DFT results

DFT (r2SCAN) gives In2Pd3 (Fddd, orthorhombic) a volume of 17.6 Å³/atom.

DFT (LDA) predicts that PtBaTeS6 (P-31m, trigonal) has a density of states within about 0.4 eV of the Fermi level of 0.651 states/eV per atom.

DFT (PBEsol) predicts that Hf3Cu (P4/mmm) has a bulk modulus of 124 GPa.

DFT (r2SCAN) gives Ta5WCo4 (P4/mmm) (on the lattice of Ta5WMo4) a density of states within about 0.2 eV of the Fermi level of 0.493 states/eV per atom, a spin polarisation near the Fermi level of 46.16 %, a shear modulus (Hill average) of 57.56 GPa, a Young's modulus (Hill average) of 151.6 GPa, an elastic constant C11 of 226.4 GPa and an elastic constant C12 of 103.7 GPa.

DFT (PBEsol) predicts that MoTi3C3N (R3m, rhombohedral) has a lowest optical phonon at the zone centre (negative if imaginary) of 140.6 cm⁻¹.

PET-MAD-S 1.6 (machine-learned potential) gives La2Pd2O7 (Fd-3m) a lowest optical phonon at the zone centre (negative if imaginary) of 55.90 cm⁻¹.

hybrid DFT (HSE06) predicts that NbYPb2O6 (C2/m, monoclinic) (+1.6% equibiaxial strain in (001)) has a computed band gap of 3.11 eV.

EAM (force field) gives Al2CuAgPd4 (R-3m, rhombohedral) a lowest optical phonon at the zone centre (negative if imaginary) of 58.68 cm⁻¹.

MACE-MPA-0 (machine-learned potential) gives Cs3GeSb3 (Cm, monoclinic) a bulk modulus of 15 GPa.

DFT (r2SCAN) predicts that MnTl2SiS4 (I-42m, tetragonal) has a formation energy of -0.80 eV/atom.

OFR2 predicts that PdCo (Pnma, orthorhombic) has a magnetic moment of 1.14 μB/atom. In experiments on PdCo (phase not stated), the saturation moment per atom is 1.16 μB.

HSE06+D3(BJ) gives C12H16CdN2S8 (C2/m, monoclinic) (+0.8% equibiaxial strain in (010)) a computed band gap of 2.39 eV.

DFT (PBEsol) predicts that SnNiLuLi (F-43m, cubic) has an elastic constant C44 of 82.55 GPa, a Poisson's ratio (Hill average) of 0.217, a longitudinal speed of sound in a polycrystal of 4.613 km/s, a transverse speed of sound in a polycrystal of 2.774 km/s and an elastic Debye temperature of 360.6 K.

SevenNet-l3i5 (machine-learned potential) predicts that Ti2ZrHfSi8 (Pm, monoclinic) (+0.8% equibiaxial strain in (100)) has a volume of 15.6 Å³/atom.

SCAN+rVV10 gives Sn7SiC4 (P3m1, trigonal) a formation energy of 0.70 eV/atom.

DFT (r2SCAN) gives SnCoCuAg (Pmmm, orthorhombic) (sheared by +4.5% between the [010] and [100] axes) a lowest optical phonon at the zone centre (negative if imaginary) of 70.91 cm⁻¹.

hybrid DFT (HSE06) gives TiO2(B) (C2/m, monoclinic) (ε_[100] = +0.5%, uniaxial) a computed band gap of 4.36 eV. In experiments on TiO2 (TiO2 (B), C2/m), the band gap is 3.0 eV (n-type).

DFT (r2SCAN) gives Al3PdMn2 (P4/mmm, tetragonal) (collinear AFM, moments changing sign from one (110) plane to the next) a density of states within about 0.4 eV of the Fermi level of 0.482 states/eV per atom and a largest spin moment on one atom of 2.872 μB.

PBEsol+DMFT predicts that Y2TiIrSi2 (P-4m2) has a largest lasting moment of a d shell in the paramagnet of 0.174 μB, a largest instantaneous moment of a d shell of 1.591 μB and a mass enhancement of the quasiparticles of 1.048.

hybrid DFT (HSE06) predicts that AlTi3C2 MAX phase has a density of states within about 0.4 eV of the Fermi level of 0.224 states/eV per atom.

hybrid DFT (HSE06) gives Ta3ZrO6 (R-3, rhombohedral) a formation energy of -2.80 eV/atom.

DFT (PBEsol) predicts that TlLa2NaSe3S (P1, triclinic) has an energy relative to the Pm order of 2.999 meV/atom.

hybrid DFT (HSE06) predicts that Ag3Au8 (C2/m, monoclinic) has a computed band gap of 0.00 eV.

PET-OMAD-S (machine-learned potential) gives CdSn3S4 (R-3m) a lowest optical phonon at the zone centre (negative if imaginary) of 28.89 cm⁻¹.